Computed values

Q: What does r2SCAN give for La1 Li1 P2 Sn1 in P21/m?
A: The mean atomic volume is 22.9 Å3/atom.

Q: What does PBE give for F5 Fe1 O1 V1 in P21?
A: The mean atomic volume is 14.2 Å3/atom.

Q: What does r2SCAN give for Cl3 Rb1 Sn1 in P63mc (no spin)?
A: The mean atomic volume is 53.0 Å3/atom.

Q: What does r2SCAN give for Al1 Br2 Li1 Se1 in C2221?
A: The mean atomic volume is 27.8 Å3/atom.